* cesium zirconium iodide (No. 225), (111) slab, d_slab = 6.7 Å: GGA-PBEsol mean nearest-neighbour (NN) spacing 3.076 angstrom, slab thickness d between the centres of the outermost atoms 3.326 angstrom, shortest interatomic distance 2.851 angstrom
* 1T-vanadium ditelluride, free-standing 2D crystal, 2-layer slab: PBE+D3(BJ) mean nearest-neighbour (NN) spacing 2.676 angstrom, distance between the outermost atomic planes 9.995 angstrom, mean layer spacing 6.511 angstrom
* CuInSe2 (Pmn21), (100) surface, 6.2 Å film: GGA-PBE mean nearest-neighbour (NN) spacing 2.456 angstrom, slab thickness d between the centres of the outermost atoms 4.593 angstrom, shortest interatomic distance 2.382 angstrom
* Ti₂HgSn (No. 47), (110) slab, d_slab = 9.7 Å: GGA-PBEsol mean nearest-neighbour (NN) spacing 2.865 angstrom, slab thickness d between the centres of the outermost atoms 8.029 angstrom, shortest interatomic distance 2.832 angstrom